formula; system; method; remark; fragmentation energy at 0 K [eV]
gas-phase dissociation TiMe3⁺ → TiMe2⁺ + CH3; -; ωB97M-V//ωB97X-D3(BJ); not checked against measurements; 2.39
the gas-phase dissociation CoCl(OH)⁺ → Co(OH) + Cl⁺; -; ωB97M-V//ωB97X-D3(BJ); "not checked against measurements; spin-contaminated"; 7.26
the gas-phase dissociation TaF4(NCO)⁻ → TaF3(NCO) + F⁻; -; ωB97M-V//ωB97X-D3(BJ); not checked against measurements; 4.07
the gas-phase dissociation POBr3⁻ → POBr2 + Br⁻; -; ωB97M-V//ωB97X-D3(BJ); not checked against measurements; 1.78
gas-phase dissociation Ta(O)Me⁻ → TaO⁻ + CH3; -; ωB97M-V//ωB97X-D3(BJ); not checked against measurements; 3.06
unimolecular decomposition IrClBr₃⁻ → Cl + IrBr₃⁻ in vacuum; -; ωB97M-V//ωB97X-D3(BJ); "not checked against measurements; a ground state's spin is unsure"; 3.29
gas-phase dissociation SiH3(Me-amd)⁻ → SiH2(Me-amd)⁻ + H; Me-amd: N,N'-dimethylacetamidinato; ωB97M-V//ωB97X-D3(BJ); "not checked against measurements; the ion is at best metastable; a dipole-bound anion wouldn't show in this basis"; 1.56
anion dissociation (ZrH₂Cl₂⁻ → ZrHCl₂ + H⁻, gas phase); -; ωB97M-V//ωB97X-D3(BJ); not checked against measurements; 3.67
the gas-phase dissociation C2F5Br⁻ → CF2Br + CF3⁻; parent molecule: bromopentafluoroethane; ωB97M-V//ωB97X-D3(BJ); not checked against measurements; 3.17
gas-phase dissociation GaH(OH2)⁻ (in loosely held pieces) → Ga(OH2)⁻ (as loosely held pieces) + H; -; ωB97M-V//ωB97X-D3(BJ); not checked against measurements; 2.72
gas-phase dissociation SeHMe⁺ → SeMe⁺ + H; -; ωB97M-V//ωB97X-D3(BJ); not checked against measurements; 3.08
anion dissociation (TiF(OH)₂⁻ → Ti(OH)₂ + F⁻, gas phase); -; ωB97M-V//ωB97X-D3(BJ); not checked against measurements; 3.41
gas-phase dissociation W(O)Me2⁻ → WMe2 + O⁻; -; ωB97M-V//ωB97X-D3(BJ); not checked against measurements; 7.25
gas-phase reaction PdS⁻ → Pd⁻ + S; -; ωB97M-V//ωB97X-D3(BJ); not checked against measurements; 4.00
gas-phase dissociation FeCpMe(CO)⁻ → FeMe(CO) + Cp⁻; -; ωB97M-V//ωB97X-D3(BJ); not checked against measurements; 2.17
anion dissociation (POBr₂⁻ → PBr₂ + O⁻, gas phase); -; ωB97M-V//ωB97X-D3(BJ); not checked against measurements; 7.17